Calculated properties

formula  symmetry  method  theoretical E_gap [eV]
NaInSi2O6 clinopyroxene  -  hybrid DFT (HSE06)  5.6
rhombohedral Rb3SnSbH2  R3m, rhombohedral  hybrid DFT (HSE06)  1.7